Pt2Bi in C2/m; DFT (r2SCAN); formation energy per atom: -0.12 eV/atom
Ca2VWO6 in I4/m; r2SCAN+U; formation energy per atom: -2.81 eV/atom